Calculated properties

formula, system, theory, remark, result
CH₃CH₂I(a) → CH₂CH₂I(a) + H(a) on the Rh(111) surface with a preadsorbed fluorine density of 9.9 atoms/nm², surface cell area 1.01 nm², harmonic transition-state theory on r2SCAN+rVV10//rev-vdW-DF2, "the same calculation in rev-vdW-DF2 missed its lab check on clean surfaces' barriers; the barrier may be too high, as the path starts above the reactants' lowest state; the slab's lower magnetic state isn't used", "log10 of the forward rate constant in s⁻¹ (200 °C) 2.5; log10 of the forward rate constant in s⁻¹ (300 °C) 4.1; log10 of the forward rate constant in s⁻¹ (400 °C) 5.2; log10 of the backward rate constant in s⁻¹ (300 °C, per site at unit coverages) 9.8"
the reaction Ir(MeCp)(cod)* → Ir(cyclo[CCH2CH2CHCHCH2CH2CH])(MeCp)* + H* on Ir(111) precovered with 3.7 NH per nm², "1.61 nm² cell, cod: 1,5-cyclooctadiene", harmonic transition-state theory on rev-vdW-DF2, "this method missed its lab check on clean surfaces' barriers; the layer has a lower arrangement that the search missed; the search may have missed a lower arrangement of the layer; may be too fast, as any rise to the separated fragments isn't counted", log10 of the forward rate constant in s⁻¹ (200 °C) 3.3; log10 of the forward rate constant in s⁻¹ (300 °C) 5.0; log10 of the forward rate constant in s⁻¹ (400 °C) 6.2
the reaction Ru(CH2CHCH2)2(cod)* → Ru(CH2CHCH2)(cod)* + CH2CHCH2* on Ru(0001) precovered with 10.1 H per nm², "1.59 nm² cell, cod: 1,5-cyclooctadiene", harmonic transition-state theory on RPBE//rev-vdW-DF2, "the search may have missed a lower arrangement of the layer; may be too fast, as any rise to the separated fragments isn't counted; the reactant is unbound in this method, so this means little", log10 of the forward rate constant in s⁻¹ (200 °C) 7.4; log10 of the forward rate constant in s⁻¹ (300 °C) 8.3; log10 of the forward rate constant in s⁻¹ (400 °C) 9.0
Mo(CH₂CHCHCH₂)₃(a) → Mo(CH₂CHCHCH₂)₂(CH₂CHCHCH)(a) + H(a) on the Mo(110) surface with a preadsorbed oxygen density of 11.4 atoms/nm², surface cell area 1.75 nm², harmonic transition-state theory on optB88-vdW//rev-vdW-DF2, "the same calculation in rev-vdW-DF2 missed its lab check on clean surfaces' barriers; the layer has a lower arrangement that the search missed; a lower path may have been missed; may be too fast, as any rise to the separated fragments isn't counted", log10 of the forward rate constant in s⁻¹ (200 °C) 6.8; log10 of the forward rate constant in s⁻¹ (300 °C) 7.9; log10 of the forward rate constant in s⁻¹ (400 °C) 8.7